First-principles data

When half-Heusler TaRuSb is calculated with PBE0, the calculated widest gap near the Fermi level is 1.976 eV and the calculated gap between filled and empty levels is 1.976 eV. When Hf3SiO8 in Immm, No. 71 is calculated with DFT-PBEsol, the density is 8.567 g/cm³, the mean distance to the nearest neighbour is 1.909 Å, the lattice constant a is 6.169 Å, the lattice constant b is 6.558 Å, the lattice constant c is 6.626 Å and the mean distance from Si to its 6 nearest neighbours is 1.843 Å. When a neutral P vacancy (next to 4 Ti and 2 Zr) in a sheet of ZrTi3Te4P2 (20-atom cell) is calculated with DFT (LDA), the density of states within about 0.4 eV of the Fermi level is 0.538 states/eV per atom. We ran DFT-r2SCAN on the (001) surface of FeSi-type RuSi in P213 (4.7 Å film) (remark: doubtful: it includes the strain energy of another functional's geometry) and found that its surface energy is 2.1 J/m2. When GaAlSb2 in Pmc21, No. 26 is calculated with DFT-PBEsol, the lattice constant a is 4.328 Å, the lattice constant b is 7.494 Å and the lattice constant c is 7.129 Å. We ran DFT-PBEsol on Si5C4Ge in I-4, No. 82 (remark: doubtful: it includes the strain energy of another functional's geometry) and found that its energy of formation is 0.0 eV/atom. When InBAlAs3(100) surface in Imm2, No. 44 (film 7.6 angstroms in thickness) is calculated with DFT-PBEsol, the work function is 4.6 eV. When InGa2AsP2 in Cc is calculated with r2SCAN0 (remark: doubtful: it includes the strain energy of another functional's geometry), the energy of mixing from Ga3AsP2 and In3AsP2 in the Cc structure is 17.64 meV/atom. When Ca2TiSnO6 in I4/m, No. 87 is calculated with rigid-ion Morse (force field), the volume is 12 Å³/atom. When In4Si3GeO14 in R-3m, No. 166 is calculated with DFT-PBE, the bulk modulus is 211 GPa. We ran DFT-PBEsol on CoCuSn in P63/mmc and found that its calculated band gap is 0.0 eV. When a free-standing 2D crystal of GeSb2SeTe3 in R3m, No. 160 (thickness of 2 layers) is calculated with rev-vdW-DF2 (remark: doubtful), the work function is 4.5 eV. When WGeSi in I4mm, No. 107 is calculated with DFT-PBEsol, the density of states within about 0.2 eV of the Fermi level is 0.175 states/eV per atom and the mean Fermi velocity is 4.799 10⁵ m/s. We ran DFT-PBE on Al substituting for Fe in FeCoSi4 in R-3m (1 in 4) and found that its density of states within about 0.4 eV of the Fermi level is 0.432 states/eV per atom. We ran DFT-PBE on Ag2GeO3(100) surface in Pmmn, No. 59 (film 9.1 angstroms in thickness) and found that its work function is 5.3 eV. When Sr4Al3GaSi4H4 in P3m1 is calculated with DFT-r2SCAN, the density is 3.367 g/cm³, the mean distance to the nearest neighbour is 2.106 Å, the lattice constant a is 8.410 Å, the lattice constant c is 4.972 Å, the mean distance from Al to its nearest neighbour is 1.735 Å and the mean distance from Ga to its nearest neighbour is 1.741 Å. We ran DFT-PBE on Ga4AlN5 in Imm2, No. 44 and found that its volume is 12 Å³/atom. We ran DFT-PBE on Zn2SSe(11-20) surface in P3m1, No. 156 (film 7.9 angstroms in thickness) and found that its electron affinity is 3.7 eV. We ran DFT-PBEsol on a neutral V(O) center (5-fold site) in K3TaO8 in I-42m, No. 121 (24 atoms per supercell) and found that its calculated widest gap near the Fermi level is 3.139 eV and its calculated gap between filled and empty levels is 3.139 eV. When a neutral Se vacancy (site 7 of 7) in Hf3TaSe7Te in P3m1 (36-atom cell, from the pure elements) is calculated with DFT-PBE (remark: doubtful: it includes the strain energy of another functional's geometry), the defect formation energy is 3.2 eV. When wurtzite CdS(10-10) surface in P63mc, No. 186 (film 10.7 angstroms in thickness) is calculated with DFT-PBEsol, the calculated smallest direct gap is 1.406 eV. In experiments on bulk CdS (wurtzite, P63mc), the band gap is 2.42 eV (at Γ). When a neutral V(Al) center (site 1 of 3) in GaAl5N6 in R3, No. 146 (48 atoms per supercell) is calculated with DFT-PBE, the calculated widest gap near the Fermi level is 2.684 eV and the calculated gap between filled and empty levels is 0.648 eV. We ran DFT-PBEsol on a free-standing 2D crystal of Sn3ZnO4 in Pmm2, No. 25 (thickness of 2 layers) (remark: doubtful) and found that its electron affinity is 3.6 eV. When CoCrFeO4 in Imma is calculated with PBE+U (remark: not the ground state), the largest spin moment on one atom is 4.224 μB.